## WTl3I2Br6 in P-1, triclinic
r2SCAN+U+rVV10 results
net magnetization: 0.00 μ_B/atom

## Y2Co2Te in P63/mmc
r²SCAN results
net magnetization: 0.00 μ_B/atom

## Y3Fe6Al2 in Im-3m
r²SCAN results
net magnetization: 1.20 μ_B/atom

## KV2P4O14 in P-1, triclinic
r2SCAN+U results
net magnetization: 0.14 μ_B/atom

## La3YBi3 in P213
r2SCAN+rVV10 results
net magnetization: 0.38 μ_B/atom

## Y2FeRh2Ir2B4 in Fmmm
r²SCAN results
net magnetization: 0.00 μ_B/atom

## PuLa3O4Cl4 in Pmm2, orthorhombic
r2SCAN+U results
net magnetization: 0.42 μ_B/atom

## Nb4MnSi in P4/mcc
r²SCAN results
net magnetization: 0.00 μ_B/atom

## Ca3Hg in Pnma
r²SCAN results
net magnetization: 0.01 μ_B/atom

## Co2La2Si2C in C2/m, monoclinic
r²SCAN results
net magnetization: 0.00 μ_B/atom

## VTaTiO6 in P42nm, tetragonal
r2SCAN+U results
net magnetization: 0.00 μ_B/atom

## PuMgSr2S5 in Cmc21, orthorhombic
r²SCAN results
net magnetization: 0.44 μ_B/atom